According to PBE0@PBE, In2TeSe [R3m] (at 2 GPa) has a theoretical band gap E_g of 1.0 eV. According to PBE0, In3Ga2P2As3 [R3m] (at 2 GPa) has a theoretical band gap E_g of 1.4 eV.